At the LDA level, ordered Sr0.5Ca0.5Cd (Fm-3m, No. 225) shows a density of states within about 0.4 eV of the Fermi level of 0.737 states/eV per atom.
At the GGA-PBEsol level, As-site Ge (GeAs) (next to 3 Ga and 3 Ti) in Ti2GaAs3 (P-6m2, No. 187) (1-in-12 replacement) shows a density of states within about 0.4 eV of the Fermi level of 0.572 states/eV per atom.
At the r²SCAN+D4 level, a neutral C vacancy (VC) in Si5C (I-4m2, No. 119) (54-atom host supercell) shows a density of states within about 0.4 eV of the Fermi level of 0.106 states/eV per atom.
At the GGA-PBE level, a neutral Sr vacancy (VSr) in SrAlSi (P-6m2, No. 187) (24-atom host supercell) shows a density of states within about 0.4 eV of the Fermi level of 0.359 states/eV per atom.
At the rev-vdW-DF2 level, RhAsI (P3m1, No. 156) shows a density of states within about 0.4 eV of the Fermi level of 0.451 states/eV per atom.
According to revPBE, a neutral Cu vacancy (site 2 of 3) in AuCuSn2 (R3) (24-atom cell) has a density of states within about 0.4 eV of the Fermi level of 0.379 states/eV per atom.
At the GGA-PBEsol level, the neutral O interstitial (O_i) in Ti8C5 (R-3m, No. 166) (26-atom host supercell) shows a density of states within about 0.4 eV of the Fermi level of 0.447 states/eV per atom.
According to r²SCAN+rVV10, SnReS4 (P-6m2, No. 187) has a density of states within about 0.4 eV of the Fermi level of 0.309 states/eV per atom.